First-principles data

Calculations on the (110) surface plane of potassium manganese mercury chloride K2MnHgCl6 (P-1, No. 2) (3.6 Å film) with r²SCAN+rVV10 (remark: not the ground state) yield a net magnetic moment μ of 0.50 μB per atom.